DFT results

According to DFT-HSE06, Ba₂PdCu [R3m] (remark: without LO-TO splitting) has a highest Γ-point phonon frequency of 145 1/cm.
According to DFT-r2SCAN, CaLaPt4 [Immm] has an E_form of -0.99 eV/atom.
According to rev-vdW-DF2+SOC, TaNbMn [Imma] has a mean density of states in a window of roughly ±0.2 eV centred on E_F of 0.931 states/eV per atom, a largest atomic spin magnetic moment of 1.096 μB and a maximum magnitude of the site-projected orbital moment of 0.032 μB.
According to HSE12, Ag₂AuTlTiS₄ [P-42m] has a calculated band gap of 2.39 eV.
At the DFT-HSE06 level, Ta₄Nb₂Mo [Cmmm] shows a calculated band gap of 0.00 eV.
At the DFT-PBEsol level, TaNbPd₁₀ [C2/m] shows a volume per atom of 14.9 Å3/atom.
According to r²SCAN+SOC, AgAuCuVTe₄ [P222] (remark: doubtful: it includes the strain energy of another functional's geometry) has an E_form of -0.24 eV/atom.
According to DFT-PBEsol, TeSe3O [P1] (+1% biaxial strain in the (010) plane) has a lowest optical phonon frequency at Γ (imaginary shown as negative) of 35.70 1/cm.